{"formula": "AlClBr₂", "sg": "P1, #1", "xc": "vdW-DF3-opt1", "formation energy [eV atom⁻¹]": -1.5}
{"formula": "Ir₂PdGa₃ intermetallic", "sg": "P4/mmm, #123", "xc": "optB88-vdW", "formation energy [eV atom⁻¹]": -0.4}
{"formula": "MgZr₂Al intermetallic", "sg": "I4/mmm, #139", "xc": "PBEsol", "formation energy [eV atom⁻¹]": -0.2}
{"formula": "cobalt cadmium boride Co₃Cd₂B₂", "sg": "Cmmm, #65", "xc": "r2SCAN+rVV10", "remark": "doubtful: it includes the strain energy of another functional's geometry", "formation energy [eV atom⁻¹]": 0.0}
{"formula": "Mg2VN3", "sg": "C2/c", "xc": "PBEsol", "formation energy [eV atom⁻¹]": -1.0}
{"formula": "barium strontium aluminum oxide BaSr₂Al₄O₉", "sg": "R-3m, #166", "xc": "vdW-DF-cx", "remark": "doubtful: it includes the strain energy of another functional's geometry", "formation energy [eV atom⁻¹]": -3.1}
{"formula": "MgCd4O5", "sg": "I-4", "xc": "HSE06", "formation energy [eV atom⁻¹]": -1.3}
{"formula": "Ti₃TeS₅", "sg": "Cm, #8", "xc": "HSE06+D3(BJ)", "formation energy [eV atom⁻¹]": -1.3}
{"formula": "HfTiNi2W2", "sg": "Imm2", "xc": "WC", "remark": "doubtful: it includes the strain energy of another functional's geometry", "formation energy [eV atom⁻¹]": -0.1}
{"formula": "Ag₂CoAl₃ intermetallic", "sg": "P4/mmm, #123", "xc": "PBEsol", "formation energy [eV atom⁻¹]": -0.2}
{"formula": "VH₄O₂BrCl", "sg": "Cm, #8", "xc": "r2SCAN", "remark": "not the ground state", "formation energy [eV atom⁻¹]": -1.2}
{"formula": "ZnTl₂SiP₄", "sg": "I-42m, #121", "xc": "r2SCAN", "formation energy [eV atom⁻¹]": -0.1}
{"formula": "Mg₂NiAg intermetallic", "sg": "P4/mmm, #123", "xc": "vdW-DF-cx", "remark": "doubtful: it includes the strain energy of another functional's geometry", "formation energy [eV atom⁻¹]": -0.1}
{"formula": "MgCaPt₂Al₂ intermetallic", "sg": "P-3m1, #164", "xc": "r2SCAN", "formation energy [eV atom⁻¹]": -1.0}
{"formula": "Zr₂PdCu intermetallic", "sg": "P4/mmm, #123", "xc": "PBEsol", "formation energy [eV atom⁻¹]": -0.4}
{"formula": "ordered PbSi₀.₅Ge₁.₅", "sg": "P3m1, #156", "xc": "PET-OMat-S (machine-learned potential)", "formation energy [eV atom⁻¹]": 0.3}
{"formula": "SrCu₃Ga intermetallic", "sg": "I4mm, #107", "xc": "r2SCAN+D3(BJ)", "formation energy [eV atom⁻¹]": -0.1}
{"formula": "calcium cadmium zinc telluride CaCd₂ZnTe₄", "sg": "R3m, #160", "xc": "r2SCAN+rVV10", "remark": "doubtful: it includes the strain energy of another functional's geometry", "formation energy [eV atom⁻¹]": -0.7}
{"formula": "Hf₃Si₅C₈", "sg": "P3m1, #156", "xc": "PET-MAD-S 1.6 (machine-learned potential)", "formation energy [eV atom⁻¹]": -0.2}
{"formula": "Ca2SiGeO6", "sg": "Fm-3m", "xc": "LDA", "remark": "doubtful: it includes the strain energy of another functional's geometry", "formation energy [eV atom⁻¹]": -3.0}
{"formula": "ordered NaBr₀.₇₅Cl₀.₂₅", "sg": "Amm2, #38", "xc": "PBEsol", "formation energy [eV atom⁻¹]": -1.6}
{"formula": "ordered Ge₀.₅Si₀.₅S₂", "sg": "I-4, #82", "xc": "PET-MAD-S 1.6 (machine-learned potential)", "formation energy [eV atom⁻¹]": -0.6}
{"formula": "titanium molybdenum nitride TiMoN₂", "sg": "Pmmn, #59", "xc": "WC", "remark": "doubtful: it includes the strain energy of another functional's geometry", "formation energy [eV atom⁻¹]": -1.4}
{"formula": "Nb2Mo3Si", "sg": "Cmmm", "xc": "LDA", "remark": "doubtful: it includes the strain energy of another functional's geometry", "formation energy [eV atom⁻¹]": -0.2}